DFT results

chalcopyrite CuGaTe2 (space group I-42d), Se substituting for Cu, 1 in 16 by PBEsol (remark: doubtful) => substitution energy 1.8 eV
tetragonal Ir1 Nb1 (space group P4/mmm), Li replacing Nb, 1 of 16 replaced by PBEsol => substitution energy 1.2 eV
CaYAgS3 (space group C2/m), Bi substituting for S (next to 4 Ag and 2 Y), 1 in 18 by mBEEF (remark: doubtful: it includes the strain energy of another functional's geometry) => substitution energy 2.8 eV
laitakarite (Bi₄Se₃) (space group R3̄m), Lu replacing Bi (3-fold site), 1 of 16 replaced by HSE06+D3(BJ) => substitution energy -0.9 eV
tetragonal CsReF₈ (cesium octafluororhenate(VII)) (space group P4/nmm), K replacing Cs, 1 of 4 replaced by r2SCAN+SOC => substitution energy 0.4 eV
Ni3Sn-type Ti₃In, Cd replacing In, 1 of 6 replaced by r2SCAN+SOC => substitution energy 1.0 eV
Pb8Se3Te5 (space group P2/m), Sb substituting for Te (site 1 of 3), 1 in 10 by PBEsol (remark: doubtful) => substitution energy 1.3 eV
AgAl4 (space group I4/mmm), Pd substituting for Ag, 1 in 5 by vdW-DF2 => substitution energy -1.4 eV